Compound & Space group & Case & Theory & Result \\
\hline
BaSrZr2O6 & R3m & - & GW (G0W0@PBEsol) & calculated energy band gap 4.90 eV \\
HfCoGa & P-62m & -4.5% biaxial strain parallel to (10-10) & GGA-PBEsol & average DOS within approximately ±0.2 eV of the Fermi level 0.689 states/eV per atom; elastic strain energy 59.28 meV per atom; direction-averaged in-plane stress σ_ip (positive for tension) -15.32 GPa \\